At the DFT (r2SCAN) level, LaAg9Zn3 (space group #12) shows a formation energy from the elements of -0.14 eV per atom. At the DFT (r2SCAN) level, Bi3GaO6 (space group Cmc21) shows an effective electron mass in the a direction of 0.54 mₑ, a m_e* along c of 1.3 mₑ and a m_e*[010] of 1.9 mₑ.